Calculated properties

| Formula | Space group | Method | Remark | Result |
|---|---|---|---|---|
| Cd2AsP3 | C2 | r2SCAN | - | ρ_calc 4.699 g/cm³; average nearest-neighbor distance ⟨d_NN⟩ 2.358 Å; lattice constant a 9.136 Å; b 7.678 Å; unit-cell parameter c 4.539 Å; interaxial angle β in the conventional cell 119.3 deg |
| GaAlAs2 | Cm | PBE | - | ρ_calc 4.303 g/cm³; average nearest-neighbor distance ⟨d_NN⟩ 2.486 Å; lattice constant a 13.49 Å; b 4.070 Å; unit-cell parameter c 7.041 Å; interaxial angle β in the conventional cell 100.1 deg |
| YAlSc4N6 | Cm | PBE | - | ρ_calc 4.561 g/cm³; average nearest-neighbor distance ⟨d_NN⟩ 2.212 Å; lattice constant a 16.53 Å; b 3.188 Å; unit-cell parameter c 5.553 Å; interaxial angle β in the conventional cell 109.1 deg |
| Hf2ZrTiO8 | I-42m, #121 | PBE | - | ρ_calc 7.745 g/cm³; average nearest-neighbor distance ⟨d_NN⟩ 1.983 Å; lattice constant a 5.045 Å; unit-cell parameter c 10.51 Å; avg. distance from Hf to its 4 NNs 2.047 Å; avg. distance from Ti to its 4 NNs 1.863 Å |
| Cs3RbF4 | Pm-3m | PBEsol | - | ρ_calc 4.567 g/cm³; average nearest-neighbor distance ⟨d_NN⟩ 2.942 Å; lattice constant a 5.884 Å; avg. distance from Rb to its 6 NNs 2.942 Å; avg. distance from Cs to its 6 NNs 2.942 Å |
| SnPbSi4Ge6 | C2, #5 | PBE | - | ρ_calc 4.864 g/cm³; average nearest-neighbor distance ⟨d_NN⟩ 2.488 Å; lattice constant a 5.814 Å; b 17.65 Å; unit-cell parameter c 5.815 Å; interaxial angle β in the conventional cell 90.30 deg |
| SrCaTiSnO6 | Pmmm | r2SCAN | - | ρ_calc 5.187 g/cm³; average nearest-neighbor distance ⟨d_NN⟩ 2.124 Å; lattice constant a 3.977 Å; b 5.598 Å; unit-cell parameter c 5.611 Å; avg. distance from Sr to its 12 NNs 2.814 Å |
| Zr2Co2BiSb | P-4m2, #115 | PBE | - | ρ_calc 8.969 g/cm³; average nearest-neighbor distance ⟨d_NN⟩ 2.659 Å; avg. distance from Bi to its 4 NNs 2.691 Å; avg. distance from Sb to its 4 NNs 2.643 Å |
| Ga2In2AsSb3 | Cm, #8 | r2SCAN | - | ρ_calc 5.536 g/cm³; average nearest-neighbor distance ⟨d_NN⟩ 2.630 Å; avg. distance from In to its 4 NNs 2.752 Å |
| ordered Sn0.25Ge0.75O2 | C222, #21 | PBEsol | - | ρ_calc 5.688 g/cm³; average nearest-neighbor distance ⟨d_NN⟩ 1.911 Å; lattice constant a 5.366 Å; b 9.396 Å; unit-cell parameter c 5.380 Å; avg. distance from Sn to its 6 NNs 2.033 Å |
| CsErSe3S | Aem2, #39 | PBEsol | not the ground state | ρ_calc 5.781 g/cm³; average nearest-neighbor distance ⟨d_NN⟩ 2.617 Å; lattice constant a 8.891 Å; b 8.579 Å; unit-cell parameter c 8.574 Å; average distance between each Se atom and its closest neighbour 2.348 Å |
| PdPt7GeSi7 | P1, #1 | PBEsol | - | ρ_calc 12.04 g/cm³; average nearest-neighbor distance ⟨d_NN⟩ 2.428 Å; lattice constant a 5.599 Å; b 5.953 Å; unit-cell parameter c 7.205 Å; avg. distance from Pt to its 10 NNs 2.672 Å |
| Sn3SiGe5C9 | P31m, #157 | PBEsol | - | ρ_calc 6.028 g/cm³; average nearest-neighbor distance ⟨d_NN⟩ 1.984 Å; lattice constant a 5.766 Å; unit-cell parameter c 8.185 Å; avg. distance from Si to its 4 NNs 1.933 Å; avg. distance from Ge to its 4 NNs 2.021 Å |
| Cd12S9TeSe2 | P31m, #157 | r2SCAN | - | ρ_calc 4.974 g/cm³; average nearest-neighbor distance ⟨d_NN⟩ 2.568 Å; lattice constant a 7.328 Å; unit-cell parameter c 13.81 Å; avg. distance from Se to its 4 NNs 2.631 Å; avg. distance from Te to its 4 NNs 2.777 Å |
| In5GaSb2As4 | Pm, #6 | PBE | - | ρ_calc 5.334 g/cm³; average nearest-neighbor distance ⟨d_NN⟩ 2.646 Å; lattice constant a 7.691 Å; b 4.430 Å; unit-cell parameter c 10.85 Å; interaxial angle β in the conventional cell 90.14 deg |
| Sb3As5 | R3m, #160 | PBE | - | ρ_calc 5.906 g/cm³; average nearest-neighbor distance ⟨d_NN⟩ 2.652 Å; lattice constant a 8.067 Å; unit-cell parameter c 11.07 Å; avg. distance from Sb to its 3 NNs 2.754 Å; avg. distance from As to its 3 NNs 2.680 Å |
| ordered SnS1.5Te0.5 | R-3m, #166 | PBEsol | - | ρ_calc 5.005 g/cm³; average nearest-neighbor distance ⟨d_NN⟩ 2.639 Å; lattice constant a 7.724 Å; unit-cell parameter c 17.77 Å; avg. distance from Te to its 3 NNs 2.896 Å |
| TiMo2Co2Si3 | Cmcm, #63 | PBE | - | ρ_calc 6.928 g/cm³; average nearest-neighbor distance ⟨d_NN⟩ 2.345 Å; lattice constant a 3.505 Å; b 9.947 Å; unit-cell parameter c 12.15 Å; avg. distance from Ti to its 15 NNs 2.907 Å |
| SnGe2 | C2/m, #12 | PBE | - | ρ_calc 5.244 g/cm³; average nearest-neighbor distance ⟨d_NN⟩ 2.558 Å; lattice constant a 14.17 Å; b 4.287 Å; unit-cell parameter c 6.082 Å; interaxial angle β in the conventional cell 115.2 deg |
| ordered WSe1.5S0.5 | Cm, #8 | PBE+D3(BJ) | - | ρ_calc 9.134 g/cm³; average nearest-neighbor distance ⟨d_NN⟩ 2.470 Å; lattice constant a 12.77 Å; b 3.253 Å; unit-cell parameter c 5.630 Å; interaxial angle β in the conventional cell 98.28 deg |
| Sr2Pt3O8 | R-3m, #166 | PBE | - | ρ_calc 7.732 g/cm³; average nearest-neighbor distance ⟨d_NN⟩ 2.109 Å; lattice constant a 6.395 Å; unit-cell parameter c 16.16 Å; avg. distance from Sr to its 6 NNs 2.493 Å |
| LaScTaNbO8 | Cm | PBEsol | - | ρ_calc 6.110 g/cm³; average nearest-neighbor distance ⟨d_NN⟩ 1.976 Å; lattice constant a 14.92 Å; b 3.888 Å; unit-cell parameter c 5.503 Å; interaxial angle β in the conventional cell 94.05 deg |
| Zn7CdS4Se3Te | Pm, #6 | PBE | - | ρ_calc 4.745 g/cm³; average nearest-neighbor distance ⟨d_NN⟩ 2.424 Å; lattice constant a 6.988 Å; b 4.037 Å; unit-cell parameter c 13.39 Å; interaxial angle β in the conventional cell 99.94 deg |
| Si6Sn3Ge2C | P3, #143 | PBEsol | - | ρ_calc 4.410 g/cm³; average nearest-neighbor distance ⟨d_NN⟩ 2.249 Å; lattice constant a 6.763 Å; unit-cell parameter c 6.483 Å; avg. distance from Ge to its 4 NNs 2.473 Å; avg. distance from C to its 4 NNs 2.014 Å |
| CaAlBSnO6 | R3, #146 | PBEsol | - | ρ_calc 4.113 g/cm³; average nearest-neighbor distance ⟨d_NN⟩ 1.682 Å; lattice constant a 5.054 Å; unit-cell parameter c 16.02 Å; avg. distance from B to its 3 NNs 1.414 Å; avg. distance from Al to its 3 NNs 1.731 Å |
| Al12Ag3Au | Im-3m, #229 | PBE | - | ρ_calc 5.202 g/cm³; average nearest-neighbor distance ⟨d_NN⟩ 2.877 Å; lattice constant a 8.139 Å; avg. distance from Ag to its 12 NNs 2.877 Å; avg. distance from Au to its 12 NNs 2.877 Å |
| MgCd3Zn2S6 | C2, #5 | PBEsol | - | ρ_calc 4.221 g/cm³; average nearest-neighbor distance ⟨d_NN⟩ 2.409 Å; lattice constant a 5.613 Å; b 17.10 Å; unit-cell parameter c 5.611 Å; interaxial angle β in the conventional cell 90.06 deg |
| HfTiV2Zn12 | I4/mmm, #139 | PBE | - | ρ_calc 7.793 g/cm³; average nearest-neighbor distance ⟨d_NN⟩ 2.714 Å; lattice constant a 5.523 Å; unit-cell parameter c 15.54 Å; avg. distance from Ti to its 12 NNs 2.781 Å; avg. distance from Hf to its 12 NNs 2.809 Å |
| Y4Sc2InGaN8 | Cm, #8 | PBEsol | - | ρ_calc 6.015 g/cm³; average nearest-neighbor distance ⟨d_NN⟩ 2.266 Å; lattice constant a 21.77 Å; b 3.302 Å; unit-cell parameter c 5.742 Å; interaxial angle β in the conventional cell 96.74 deg |
| Mo2WO9 | Cmmm, #65 | PBEsol | - | ρ_calc 4.825 g/cm³; average nearest-neighbor distance ⟨d_NN⟩ 1.896 Å; lattice constant a 7.373 Å; b 12.79 Å; unit-cell parameter c 3.793 Å; avg. distance from W to its 6 NNs 1.900 Å |
| Ba3SrSi8 | R32 | PBE | - | ρ_calc 3.998 g/cm³; average nearest-neighbor distance ⟨d_NN⟩ 2.741 Å; lattice constant a 9.457 Å; unit-cell parameter c 11.65 Å; avg. distance from Ba to its 8 NNs 3.391 Å; avg. distance from Sr to its 8 NNs 3.337 Å |
| VNbC2 | P-6, #174 | PBEsol | - | ρ_calc 6.313 g/cm³; average nearest-neighbor distance ⟨d_NN⟩ 2.037 Å; lattice constant a 5.141 Å; unit-cell parameter c 5.787 Å; avg. distance from Nb to its 6 NNs 2.184 Å |